Crystal, Symmetry, System, Functional, Lattice thermal conductivity (a) [W/(m K)], Lattice thermal conductivity (b) [W/(m K)], Lattice thermal conductivity (c) [W/(m K)]
Ge2V2O7, "C2/c, no. 15", at 600 K, r2SCAN+U, 2.6, 3.0, 3.0